First-principles data

At the transition-state theory on HSE06-D3(BJ)//r2SCAN+rVV10 level, the reaction O-H* + Si(nPr)Cl3 → O-Si(nPr)Cl2* + HCl (Si(nPr)Cl3 = trichloro(propyl)silane) on amorphous HfO2 with 6.7 OH/nm² (1.19 nm² supercell, gas pressure 10 Pa) (remark: r2SCAN+rVV10 missed its lab check on sticking probabilities; a higher saddle may lie on the way; includes a rearrangement of the surface; one patch of a glass that a learned potential made; other bonds change too; the saddle may be that of another motion) shows an Arrhenius activation energy at 250 °C, relative to the adsorbed state of 0.43 eV and a log10 of the rate constant from the adsorbed state in s⁻¹ at 250 °C of 9.0.